Calculated properties

Q: What does DFT-LDA give for cubic PtMg2Li (No. 225)?
A: The density of electronic states g(E) within roughly 0.2 eV on either side of the Fermi level is 0.366 states/eV per atom and the average Fermi velocity is 8.125 10⁵ m/s.

Task: estimate the PBE+D3(BJ) result for trigonal IrRuBr6 (No. 162).
Answer: density of electronic states g(E) within roughly 0.4 eV on either side of the Fermi level 0.375 states/eV per atom

Task: estimate the DFT (PBE) result for a neutral missing O atom (site 2 of 4) in monoclinic ordered Hf0.5Zr0.5O2 (No. 11) (24-atom supercell, referenced to the pure elements) (remark: doubtful: it includes the strain energy of another functional's geometry).
Answer: defect formation enthalpy ΔHf 5.67 eV

Q: What does DFT (PBEsol) give for neutral antisite Ca on the Hg sublattice in orthorhombic HgCa (No. 65) (32-atom supercell at +1% equibiaxial strain parallel to (110), Hg-rich growth conditions)?
A: The defect formation enthalpy ΔHf is 2.63 eV.

Q: What does DFT (PBE) give for orthorhombic InScO3 (No. 33)?
A: The theoretical bandgap is 2.51 eV.

Task: estimate the DFT (PBEsol) result for the (001) facet of monoclinic Al3Ag (No. 12) (film 14.4 angstroms in thickness) (remark: doubtful: the k-mesh, or the interpolation on it, may be too coarse).
Answer: density of electronic states g(E) within roughly 0.2 eV on either side of the Fermi level 0.348 states/eV per atom

Task: estimate the PET-OMat-S (machine-learned potential) result for monoclinic Ni4Pd2Fe (No. 12).
Answer: formation energy from the elements 0.01 eV per atom

Q: What does DFT (PBE) give for a neutral missing Zr atom (site 2 of 3) in hexagonal AlZr6SiC4 (No. 187) (supercell size: 36 atoms)?
A: The density of electronic states g(E) within roughly 0.4 eV on either side of the Fermi level is 0.305 states/eV per atom.

Q: What does DFT (PBE) give for neutral interstitial C in delta3-molybdenum mononitride (supercell size: 32 atoms)?
A: The greatest distance moved by any host atom is 0.819 angstrom.

Task: estimate the DFT (PBE) result for a neutral missing H atom in a sheet of V2ZrO6H2 (supercell size: 33 atoms).
Answer: thickness t measured between outermost atomic centres 6.576 angstrom, avg. 1NN radial relaxation around the defect (+ outward, − inward) 0.098 angstrom and greatest distance moved by any host atom 0.098 angstrom

Q: What does LAK give for orthorhombic NiCo5P3 (No. 38) (remark: doubtful: it includes the strain energy of another functional's geometry)?
A: The formation energy from the elements is -0.25 eV per atom.

Task: estimate the HSE06@PBE result for the (001) facet of orthorhombic CsCNO (No. 62) (film 11.2 angstroms in thickness).
Answer: E_vac − E_CBM 0.96 eV